Simulation summary

PBEsol run on cubic diamond (C), interstitial Na, charge state -1 (remark: from a small supercell, whose images affect the defect strongly) finished: Na–C distance to the 2 nearest C neighbors = 1.73 angstrom, spring constant along the Na–C axis for each of the 2 nearest C atoms = 27.5 eV/Å², distance from Na to each of its 3rd to 4th closest C neighbors = 1.80 angstrom, k_stretch(Na–C) for the 3rd–4th nearest C = 20.2 eV/Å², Na–C distance (5th nearest C atom) = 1.85 angstrom, k_stretch(Na–C) for the 5th nearest C = 20.8 eV/Å²